DFT results

An O atom (in C8H8O2Ru; bonded to C, and to Hf of the surface) of the adsorbed product of the step Ru(chd)(CO)3 → Ru(chd)(CO)2* + CO (chd = 1,3-cyclohexadiene) on (1̄11)-oriented monoclinic HfO₂ after surface hydroxylation (2.3 × 10¹⁴ terminal and 2.3 × 10¹⁴ bridging OH groups/cm²) (at a coverage of 0.76/nm²) was studied in r2SCAN ΔSCF on r2SCAN+rVV10 geometries (remark: its lab check passed, but had no case like this; the product may have lower forms), where its O 1s core-level binding energy (CLBE, from the surface's pre-adsorption vacuum level, aligned to one measured peak) equals 538.01 eV, its O 1s core-level shift with respect to the substrate line equals 2.81 eV, its initial-state term of ΔE_B(O 1s) relative to the substrate line equals 2.27 eV and its final-state contribution to the O 1s core-level shift relative to the substrate peak equals 0.54 eV.
Within PBEsol ΔSCF on r2SCAN+rVV10 geometries, an O atom (in C7H6O; bonded to C, and to Si of the surface) of reacted benzaldehyde (turned into C8H9O (with CH3 from the slab, on Si)) on α-cristobalite SiO2(101) with 2.4 OSiMe3 and 2.4 OH per nm² (coverage 0.61 per nm²) (remark: its lab check passed, but had no case like this; one of several forms of this termination; other products may be lower) is found to have an O 1s core-level binding energy (CLBE, from the surface's pre-adsorption vacuum level, aligned to one measured peak) of 536.61 eV and an O 1s core-level shift with respect to the substrate line of -0.61 eV.